Calculated properties

Pd1 Pt1 Sn6 Sr2 (Amm2) by DFT-HSE06 => energy of formation -0.65 eV per atom
Mg1 S7 Se1 Zn7 (P3m1) by DFT (LDA) (remark: doubtful: it includes the strain energy of another functional's geometry) => energy of formation -0.91 eV per atom